Relaxed structures from a DFT study of these cases:
- a 2-atom Ti cluster on Pt(111)
- a single Ti adatom on Pt(111)
- a 3-atom Ti cluster on Pt(111)
- a 4-atom Ti cluster on Pt(111)
- a 5-atom Ti cluster on Pt(111)
- a 6-atom Ti cluster on Pt(111)

They can include metastable forms and reference structures, such as a clean host or a free molecule. Learned potentials proposed many of the starting structures, and made any amorphous part.

A slab (Pt64Ti6, net moment 0.8 μB), relaxed in PBEsol with the first 32 atoms held:
70
Lattice="11.0829 0 0 5.5415 9.5981 0 0 0 25.2529" pbc="T T F"
Pt 1.386 0.799 1.996
Pt 4.156 0.799 1.996
Pt 6.927 0.799 1.996
Pt 9.698 0.799 1.996
Pt 2.771 3.199 1.996
Pt 5.542 3.199 1.996
Pt 8.312 3.199 1.996
Pt 11.083 3.199 1.996
Pt 4.156 5.599 1.996
Pt 6.927 5.599 1.996
Pt 9.698 5.599 1.996
Pt 12.469 5.599 1.996
Pt 5.542 7.998 1.996
Pt 8.312 7.998 1.996
Pt 11.083 7.998 1.996
Pt 13.853 7.998 1.996
Pt 2.771 1.6 4.258
Pt 5.542 1.6 4.258
Pt 8.312 1.6 4.258
Pt 11.083 1.6 4.258
Pt 4.156 4 4.258
Pt 6.927 4 4.258
Pt 9.698 4 4.258
Pt 12.469 4 4.258
Pt 5.542 6.399 4.258
Pt 8.312 6.399 4.258
Pt 11.083 6.399 4.258
Pt 13.853 6.399 4.258
Pt 6.927 8.799 4.258
Pt 9.698 8.799 4.258
Pt 12.469 8.799 4.258
Pt 15.239 8.799 4.258
Pt 5.557 0.01 6.483
Pt 1.391 2.404 6.508
Pt 4.17 2.403 6.498
Pt 11.082 4.808 6.497
Pt 12.461 7.21 6.48
Pt 5.541 9.592 6.492
Pt 13.856 9.587 6.481
Pt 2.764 0.003 6.578
Pt 6.957 2.436 6.551
Pt 9.706 2.414 6.583
Pt 2.785 4.791 6.582
Pt 5.545 4.814 6.571
Pt 8.307 4.793 6.57
Pt 4.177 7.162 6.551
Pt 6.944 7.196 6.567
Pt 9.661 7.206 6.553
Pt 9.588 0.626 8.805
Pt 4.378 0.788 8.82
Pt 6.982 0.8 8.81
Pt 5.522 3.187 8.83
Pt 9.735 5.58 8.831
Pt 12.384 5.792 8.8
Pt 5.554 8.036 8.826
Pt 11.075 8.042 8.812
Pt 13.839 7.963 8.815
Pt 1.132 0.876 8.895
Pt 2.853 2.941 8.911
Pt 11.288 3.394 8.911
Pt 6.941 5.606 8.977
Pt 8.528 3.1 9.089
Pt 3.982 5.477 9.083
Pt 8.307 8.232 9.073
Ti 2.8 0.805 10.501
Ti 10.38 1.967 10.499
Ti 13.164 4.444 10.497
Ti 6.855 3.753 10.614
Ti 8.595 6.474 10.614
Ti 5.374 6.613 10.617

A slab (Pt64Ti6, net moment 2.8 μB), relaxed in RPBE with the first 32 atoms held:
70
Lattice="11.2939 0 0 5.6469 9.7808 0 0 0 25.7336" pbc="T T F"
Pt 1.412 0.815 2.034
Pt 4.235 0.815 2.034
Pt 7.059 0.815 2.034
Pt 9.883 0.815 2.034
Pt 2.824 3.26 2.034
Pt 5.647 3.26 2.034
Pt 8.471 3.26 2.034
Pt 11.294 3.26 2.034
Pt 4.235 5.705 2.034
Pt 7.059 5.705 2.034
Pt 9.883 5.705 2.034
Pt 12.706 5.705 2.034
Pt 5.647 8.15 2.034
Pt 8.471 8.15 2.034
Pt 11.294 8.15 2.034
Pt 14.117 8.15 2.034
Pt 2.824 1.631 4.339
Pt 5.647 1.631 4.339
Pt 8.471 1.631 4.339
Pt 11.294 1.631 4.339
Pt 4.235 4.076 4.339
Pt 7.059 4.076 4.339
Pt 9.883 4.076 4.339
Pt 12.706 4.076 4.339
Pt 5.647 6.521 4.339
Pt 8.471 6.521 4.339
Pt 11.294 6.521 4.339
Pt 14.117 6.521 4.339
Pt 7.059 8.966 4.339
Pt 9.883 8.966 4.339
Pt 12.706 8.966 4.339
Pt 15.529 8.966 4.339
Pt 0.018 0.009 6.628
Pt 2.817 0.009 6.644
Pt 5.643 0.007 6.617
Pt 8.472 0.003 6.628
Pt 9.88 2.449 6.645
Pt 8.471 4.892 6.649
Pt 4.243 7.34 6.631
Pt 7.071 7.331 6.645
Pt 12.707 7.32 6.644
Pt 1.42 2.448 6.658
Pt 4.226 2.465 6.671
Pt 7.057 2.46 6.657
Pt 2.83 4.884 6.666
Pt 5.659 4.896 6.657
Pt 11.296 4.889 6.666
Pt 9.884 7.32 6.653
Pt 9.877 0.678 8.995
Pt 4.269 0.796 8.989
Pt 7.051 0.803 8.997
Pt 11.265 3.222 8.99
Pt 8.353 3.261 9.034
Pt 4.343 5.797 9.002
Pt 5.674 8.163 8.997
Pt 8.492 8.189 8.997
Pt 11.298 8.202 8.971
Pt 14.105 8.161 8.991
Pt 1.422 0.71 9.1
Pt 2.88 3.2 9.118
Pt 5.625 3.258 9.057
Pt 7.017 5.79 9.091
Pt 9.833 5.801 9.08
Pt 12.72 5.796 9.058
Ti 3.002 5 10.747
Ti 9.684 2.212 10.871
Ti 1.33 2.279 10.934
Ti 8.369 4.873 10.911
Ti 11.24 4.842 10.969
Ti 10.491 3.563 12.951

A slab (Pt64Ti6, net moment 2.4 μB), relaxed in PBEsol with the first 32 atoms held:
70
Lattice="11.0829 0 0 5.5415 9.5981 0 0 0 25.2529" pbc="T T F"
Pt 1.386 0.799 1.996
Pt 4.156 0.799 1.996
Pt 6.927 0.799 1.996
Pt 9.698 0.799 1.996
Pt 2.771 3.199 1.996
Pt 5.542 3.199 1.996
Pt 8.312 3.199 1.996
Pt 11.083 3.199 1.996
Pt 4.156 5.599 1.996
Pt 6.927 5.599 1.996
Pt 9.698 5.599 1.996
Pt 12.469 5.599 1.996
Pt 5.542 7.998 1.996
Pt 8.312 7.998 1.996
Pt 11.083 7.998 1.996
Pt 13.853 7.998 1.996
Pt 2.771 1.6 4.258
Pt 5.542 1.6 4.258
Pt 8.312 1.6 4.258
Pt 11.083 1.6 4.258
Pt 4.156 4 4.258
Pt 6.927 4 4.258
Pt 9.698 4 4.258
Pt 12.469 4 4.258
Pt 5.542 6.399 4.258
Pt 8.312 6.399 4.258
Pt 11.083 6.399 4.258
Pt 13.853 6.399 4.258
Pt 6.927 8.799 4.258
Pt 9.698 8.799 4.258
Pt 12.469 8.799 4.258
Pt 15.239 8.799 4.258
Pt 0.016 0.008 6.504
Pt 2.766 0.008 6.522
Pt 5.538 0.005 6.498
Pt 1.394 2.4 6.535
Pt 4.15 2.414 6.542
Pt 6.926 2.409 6.53
Pt 9.695 2.401 6.518
Pt 2.777 4.794 6.536
Pt 5.553 4.803 6.528
Pt 8.313 4.8 6.524
Pt 11.085 4.799 6.539
Pt 4.162 7.203 6.506
Pt 6.939 7.196 6.518
Pt 9.7 7.186 6.527
Pt 12.468 7.187 6.521
Pt 13.853 9.597 6.504
Pt 9.691 0.681 8.809
Pt 4.184 0.783 8.816
Pt 6.918 0.786 8.821
Pt 11.052 3.179 8.822
Pt 4.255 5.678 8.817
Pt 5.564 8.009 8.813
Pt 8.33 8.028 8.82
Pt 11.085 8.04 8.801
Pt 13.843 8.004 8.815
Pt 1.394 0.708 8.912
Pt 2.826 3.15 8.917
Pt 5.529 3.196 8.868
Pt 8.214 3.192 8.854
Pt 6.891 5.669 8.891
Pt 9.657 5.681 8.898
Pt 12.478 5.675 8.877
Ti 2.954 4.914 10.564
Ti 9.512 2.168 10.683
Ti 1.326 2.254 10.727
Ti 8.22 4.786 10.716
Ti 11.039 4.774 10.796
Ti 10.247 3.58 12.662
